DFT results

Y3Zn2Si4 (space group C2/m, #12), (001) facet, 15.7 Å film by DFT-PBEsol -> γ_surf 1.3 J/m2
LiO3 (space group Imm2), (010) surface, 12.4 Å film by HISS (remark: doubtful: it includes the strain energy of another functional's geometry) -> γ_surf 0.5 J/m2
La2GaTe (space group R-3m, #166), (11-20) facet, 10.8 Å film by SCAN+rVV10 (remark: doubtful: it includes the strain energy of another functional's geometry) -> γ_surf 1.0 J/m2
Ni6In2C (space group Fm-3m), (111) surface, 13.0 Å film by DFT-HSE06 (remark: doubtful: it includes the strain energy of another functional's geometry) -> γ_surf 1.5 J/m2